DFT results

Task: estimate the LDA result for N incorporated on the O sublattice (site 3 of 4) in ZnSiO3 [No. 44] (on 1 of 30 sublattice sites) (remark: doubtful: it includes the strain energy of another functional's geometry).
Answer: substitution energy 4.49 eV

Task: estimate the PBEsol+D3(BJ) result for Mg incorporated on the Ga sublattice in GaBP2 [No. 156] (on 1 of 9 sublattice sites) (remark: doubtful: it includes the strain energy of another functional's geometry).
Answer: substitution energy 0.36 eV

Task: estimate the PBE result for Ca incorporated on the Sr sublattice (10-fold site) in Sr4As2O [No. 139] (on 1 of 20 sublattice sites) (remark: doubtful: it includes the strain energy of another functional's geometry).
Answer: substitution energy 0.17 eV

Task: estimate the RPBE result for P incorporated on the Se sublattice in a sheet of Sn2PtS4Se2 (on 1 of 6 sublattice sites) (remark: doubtful: it includes the strain energy of another functional's geometry).
Answer: substitution energy 1.06 eV

Q: What does RPBE give for Ge substituting for Al in ZnAl2 [Immm] (1 in 18) (remark: doubtful: it includes the strain energy of another functional's geometry)?
A: The substitution energy is 0.37 eV.

Q: What does LDA give for Sn incorporated on the As sublattice in Al2PAs [No. 160] (in-plane biaxial strain of +1.2%, (0001) orientation (pseudocubic {111}), 1-in-7 substitution) (remark: doubtful: it includes the strain energy of another functional's geometry)?
A: The substitution energy is 2.52 eV.

Task: estimate the r2SCAN result for Au incorporated on the Pb sublattice in calcium lead fluoride Ca3PbF8 [No. 123] (on 1 of 4 sublattice sites).
Answer: substitution energy 5.78 eV

Task: estimate the MACE-MPA-0 (machine-learned potential) result for P substituting for Si (next to 1 Ge and 3 Si) in GeSi7 [P-43m] (1 in 28).
Answer: substitution energy -0.08 eV

Q: What does r2SCAN give for Nb incorporated on the Zr sublattice (site 2 of 2) in Zr3SiO8 [No. 65] (on 1 of 6 sublattice sites)?
A: The substitution energy is 2.53 eV.

Task: estimate the LDA result for Sn substituting for Sc (site 1 of 3) in YSc3O6 [R3] (1 in 12) (remark: doubtful: it includes the strain energy of another functional's geometry).
Answer: substitution energy 7.26 eV

Task: estimate the PBE+D3(BJ) result for As incorporated on the S sublattice (site 2 of 5) in Sn3S5Se [No. 156] (on 1 of 20 sublattice sites).
Answer: substitution energy 2.03 eV

Task: estimate the LDA result for In substituting for Si in β-tin Si [I41/amd] (1 in 48).
Answer: substitution energy 0.61 eV

Q: What does SevenNet-l3i5 (machine-learned potential) give for P incorporated on the C sublattice in TiHfCN [No. 160] (on 1 of 7 sublattice sites)?
A: The substitution energy is 0.69 eV.

Task: estimate the PBE result for B incorporated on the C sublattice (next to 6 Nb) in hafnium niobium aluminum carbide HfNbAlC [No. 164] (on 1 of 8 sublattice sites).
Answer: substitution energy 0.31 eV

Task: estimate the PBEsol result for S substituting for P in Ga3PAs2 [Imm2] (1 in 5) (remark: doubtful).
Answer: substitution energy 0.48 eV

Task: estimate the LDA result for Sn incorporated on the Si sublattice (site 5 of 7) in molybdenum cobalt nickel silicide MoCoNi3Si7 [No. 160] (on 1 of 21 sublattice sites) (remark: doubtful: it includes the strain energy of another functional's geometry).
Answer: substitution energy 1.36 eV

Q: What does WC give for O incorporated on the N sublattice (site 2 of 4) in Ga5AlN4As2 [No. 156] (on 1 of 12 sublattice sites) (remark: doubtful: it includes the strain energy of another functional's geometry)?
A: The substitution energy is -1.35 eV.

Q: What does LDA give for Pb substituting for Sb in Ge2SbGaTe5 [P3m1] (1 in 4) (remark: doubtful: it includes the strain energy of another functional's geometry)?
A: The substitution energy is -0.24 eV.

Q: What does PBE+D3(BJ) give for Pb incorporated on the In sublattice in wurtzite InP [No. 186] (on 1 of 18 sublattice sites) (remark: doubtful: it includes the strain energy of another functional's geometry)?
A: The substitution energy is 1.38 eV.

Task: estimate the PBEsol result for Te incorporated on the S sublattice in wurtzite CdS (on 1 of 24 sublattice sites).
Answer: substitution energy 0.77 eV

Task: estimate the LDA result for As substituting for Se (site 2 of 2) in MoSSe [P-6m2] (1 in 12) (remark: doubtful: it includes the strain energy of another functional's geometry).
Answer: substitution energy 1.51 eV

Q: What does r2SCAN give for Hf incorporated on the Zr sublattice in MgCu2-type ZrV2 (on 1 of 8 sublattice sites) (remark: doubtful: it includes the strain energy of another functional's geometry)?
A: The substitution energy is -0.09 eV.

Q: What does r2SCAN+D3(BJ) give for Sn incorporated on the Al sublattice in scandium aluminum selenide ScAlSe3 [No. 156] (on 1 of 7 sublattice sites)?
A: The substitution energy is 2.24 eV.

Q: What does r2SCAN+rVV10 give for Ag incorporated on the Zn sublattice in C15 MgZn2 [No. 227] (on 1 of 16 sublattice sites) (remark: doubtful: it includes the strain energy of another functional's geometry)?
A: The substitution energy is -0.09 eV.

Q: What does PBEsol give for Pb incorporated on the Ga sublattice in Ga4Sb3P [No. 215] (on 1 of 16 sublattice sites)?
A: The substitution energy is 1.31 eV.

Task: estimate the LDA result for vanadium incorporated on the Zr sublattice in zirconium tungsten carbide ZrWC2 [No. 166] (on 1 of 7 sublattice sites) (remark: doubtful: it includes the strain energy of another functional's geometry).
Answer: substitution energy 1.82 eV

Q: What does PET-OMAD-S (machine-learned potential) give for Cd incorporated on the Al sublattice (site 1 of 2) in gallium aluminum arsenide Ga3AlAs4 [No. 8] (on 1 of 4 sublattice sites)?
A: The substitution energy is 1.16 eV.

Q: What does PBE+D3(BJ) give for As incorporated on the S sublattice (site 3 of 3) in W2S3Se [No. 187] (on 1 of 18 sublattice sites)?
A: The substitution energy is 2.12 eV.

Task: estimate the PET-OMat-S (machine-learned potential) result for Zn substituting for Cu (site 2 of 2) in Ni3Cu3Sn2 [Pmm2] (1 in 12).
Answer: substitution energy 0.00 eV

Task: estimate the LDA result for Sb incorporated on the Ti sublattice in Ti3Si3N8 [No. 174] (on 1 of 6 sublattice sites) (remark: doubtful: it includes the strain energy of another functional's geometry).
Answer: substitution energy 6.54 eV

Q: What does LDA give for N incorporated on the Ge sublattice in SiGe [No. 187] (biaxial ε_∥ = +0.8% on (0001), doping level 1/18) (remark: doubtful: it includes the strain energy of another functional's geometry)?
A: The substitution energy is 1.46 eV.

Task: estimate the PBEsol result for Si incorporated on the In sublattice (site 2 of 2) in indium gallium aluminum nitride In2GaAlN4 [No. 82] (on 1 of 8 sublattice sites).
Answer: substitution energy -1.28 eV